{"compound": "RuRh2MgO6", "space_group": "R3", "method": "DFT-r2SCAN", "mean phonon frequency (Mg) [cm-1]": 329, "mean phonon frequency (Rh) [cm-1]": 238, "mean phonon frequency (Ru) [cm-1]": 243, "mean phonon frequency (O) [cm-1]": 478}
{"compound": "CaTiP2O8", "space_group": "C2/c", "method": "DFT-r2SCAN", "static dielectric constant": 13.2}